- scheelite-type scandium orthovanadate: r²SCAN field gradient Vzz (Sc) -0.62 ×10²¹ V/m², field gradient's asymmetry (Sc) 0.00, quadrupole coupling size (Sc) 3.29 MHz, highest NQR line (Sc) 0.705 MHz, field gradient Vzz (V) 6.65 ×10²¹ V/m², field gradient's asymmetry (V) 0.00
- Fr2AgF8 (I4/mmm): r²SCAN volume 19.4 Å³ per atom